| compound | symmetry | method | remark | energy of mixing from FrRbSe4 and FrRbS4 in the C2/m structure [meV/atom] |
|---|---|---|---|---|
| RbFrSe₃S | No. 8 | SG4 | doubtful: the cell and its end members may not have kept one structure | 12.74 |